Simulation summary

With r2SCAN, we obtain for Mg17In12 [I-43m] a ⟨V_Bader⟩(Mg) of 10.7 Å³ and a ⟨V_Bader⟩(In) of 40.8 Å³. Calculations on Al1 Bi1 O3 [P2_1/c] with r2SCAN yield a compression modulus of 52 GPa. With r2SCAN, we obtain for AsAtO5 [Cc] an arsenic electric field gradient (V_zz) of -1.81 ×10²¹ V/m², an As quadrupolar asymmetry parameter η_Q of 0.24, an absolute value of the nuclear quadrupole coupling constant of arsenic of 13.6 MHz, a max. NQR freq. (As) of 6.87 MHz, an astatine electric field gradient (V_zz) of -115 ×10²¹ V/m² and an At quadrupolar asymmetry parameter η_Q of 0.17. Calculations on Al2 Cr1 O5 [C2/c] with r2SCAN+U yield a ⟨V_Bader⟩(Al) of 3.2 Å³, a ⟨V_Bader⟩(Cr) of 6.8 Å³ and a ⟨V_Bader⟩(O) of 11.9 Å³. Calculations on SrLaGaO4 (strontium lanthanum gallate) [I4mm] with r2SCAN yield a mean Bader effective charge Q_B of Sr of 1.58 e, a mean Bader effective charge Q_B of La of 2.12 e, a mean Bader effective charge Q_B of Ga of 1.98 e and a mean Bader effective charge Q_B of O of -1.42 e. Calculations on Cr1 K3 O9 W2 [P-3m1] with HSE06 yield a calculated bandgap energy of 3.21 eV. With r2SCAN, we obtain for Sr4SnRuO8 [P4/mmm] a color coordinate L* of 46, an a* (CIELAB colour) of -6, a CIELAB yellow-blue coordinate b* of 1 and a C*_ab of 6. Calculations on Cu2 Sn2 Th1 [P4/nmm] with r2SCAN yield a ρλ along the worst axis of 82.9 ×10⁻¹⁶ Ω m².